Calculations on CaBe4CN2 (space group P-3m1, No. 164) with HSE06 yield a computed band gap E_g of 1.6 eV.

Calculations on KAl2SbO6 (space group P1, No. 1) with r²SCAN yield an energy relative to competing phases of 34 meV per atom and a cohesive energy of 5.28 eV per atom.

Calculations on Tl2Cd3Te4 (space group C2/c, No. 15) with r2SCAN+rVV10 yield a net magnetic moment μ of 0.0 μ_B/atom.

Calculations on dichromium phosphide (space group Pnnm, No. 58) with r²SCAN yield a formation energy from the elements of -0.3 eV per atom.

Calculations on L21 TiMnCo2 with r²SCAN yield an incompressibility of 168 GPa.

With r²SCAN, we obtain for Zr3TaMn3 (space group P6mm) a shear modulus of 59 GPa and an elastic modulus of 149 GPa.

Calculations on CuCrF8 (space group Cmcm, No. 63) with r2SCAN+U+rVV10 yield a formation energy from the elements of -2.0 eV per atom.

With r²SCAN, we obtain for SrIr2O5 (space group P-1, No. 2) a max. atomic moment of 0.49 Bohr magnetons, a spontaneous magnetization of 0.00 T and an energy by which FM order is favored over the best competing order of -11 meV per magnetic atom.

With r²SCAN, we obtain for NiIn4C2 (space group P-3, No. 147) (no spin) a formation energy from the elements of 0.0 eV per atom.

Calculations on Cu5InO4 (space group P-3m1) with r²SCAN (remark: the magnetic order is undecided) yield a max. atomic moment of 0.56 Bohr magnetons, a spontaneous magnetization of 0.16 T, an abs(P(E_F)) of 88 % and an energy by which FM order is favored over the best competing order of 1 meV per magnetic atom.

Calculations on CaMn2Si2 (space group I4/mmm, No. 139) with r²SCAN yield a ΔE = E(FM) − E(lowest order, noncollinear included) of 191 meV per magnetic atom.

Calculations on Li6Fe5CoAs6 (space group C222, No. 21) with r²SCAN yield a D_calc of 4.94 g cm⁻³, an energy relative to competing phases of 14 meV per atom, a cohesive energy of 3.52 eV per atom and a density of states at the Fermi energy of 0.17 per eV per atom.

With r²SCAN, we obtain for Hf3Te (space group C2/m, No. 12) an incompressibility of 29 GPa.

With r2SCAN+rVV10, we obtain for LaW2As5 (space group P4/mmm) a formation energy from the elements of -0.3 eV per atom.

With G0W0 from r2SCAN (with r2SCAN's spin-orbit coupling added), we obtain for Y3Sc2Al3O12 garnet a minimum vertical band gap from one-shot GW with spin-orbit coupling of 7.05 eV and a computed energy difference between the lowest direct and fundamental quasiparticle gaps (G₀W₀ including spin–orbit coupling) of 0.00 eV.

Calculations on CrAu5 (space group P-3m1) with r²SCAN yield a max. atomic moment of 3.90 Bohr magnetons, a spontaneous magnetization of 0.51 T, an abs(P(E_F)) of 24 % and an energy by which FM order is favored over the best competing order of 46.1 meV per magnetic atom.

Calculations on the (011) face of silver metasilicate (space group P212121, No. 19) (against: water) with r2SCAN+rVV10 (remark: about 0.8 eV less on a face of like energy) yield a depth of the valence band maximum below the vacuum level in semilocal DFT of 5.41 eV and an EA (semi-local DFT) of 4.43 eV.

With PBEsol, we obtain for Fe4GaS8 (space group F-43m) a shear modulus of 43 GPa and an elastic modulus of 112 GPa.

With r2SCAN+rVV10, we obtain for Cu2Cd2SnSe5 (space group C2) (no spin) a volume per atom of 25 Å³ per atom.

Calculations on ZnAu3GaSe4 (space group Pm, No. 6) with r2SCAN+rVV10 yield a net magnetic moment μ of 0.0 μ_B/atom.

With r2SCAN, by a search for non-collinear orders, we obtain for MgMn2Zn (space group Fm-3m, No. 225) a total magnetic moment allowing for noncollinear order of 3.93 μB per formula unit.

Calculations on InC (space group P-3, No. 147) with r2SCAN+rVV10 yield a D_calc of 5.97 g cm⁻³, an energy relative to competing phases of 30 meV per atom, a cohesive energy of 5.15 eV per atom and a density of states at the Fermi energy of 0.22 per eV per atom.

Calculations on Co2Pd3 (space group P4132, No. 213) with r²SCAN yield a D_calc of 10.73 g cm⁻³, an energy relative to competing phases of 28 meV per atom, a cohesive energy of 4.35 eV per atom and a density of states at the Fermi energy of 0.88 per eV per atom.

With r2SCAN+rVV10, we obtain for the (10-11) face of sulphur (space group R-3, No. 148) an ionization potential (IP) of 5.9 eV.